First-principles data

Formula; Space group; Case; Theory; Remark; ²⁷Al quadrupolar coupling constant [MHz]; Integrated spin magnetization in the atom's Voronoi volume [electrons]
θ-aluminium oxide; -; vacancy-vacancy pair (Va_Al–Va_O), charge 0, spin 1/2, on the Al site with 4 O at a mean 1.77 Å and the O site with 3 Al at a mean 1.83 Å, about Cs symmetry, nucleus: Al with 4 O at 1.73 to 1.80 Å, 3.37 Å from the atom with the most spin, mean of 2 alike; PBEsol on HSE06 geometries; -; 7.61; 0.000
wurtzite AlN; P63mc; vacancy of N, charge -2, spin 1/2, about Cs symmetry, nucleus: Al with 4 N at 1.86 to 1.90 Å, 5.24 Å from the atom with the most spin, mean of 2 alike; r²SCAN on HSE06 geometries; -; -3.11; 0.011
low quartz (silicon dioxide); -; Al-F pair (Al_Si–F_O), charge -1, spin 1/2, about C1 symmetry, nucleus: Al with 3 O at 1.71 to 1.73 Å and 1 F at 1.76 Å, part of the defect, 2.97 Å from the atom with the most spin; DD-PBE0 on HSE06 geometries; this charge is never the stable one; 7.69; 0.043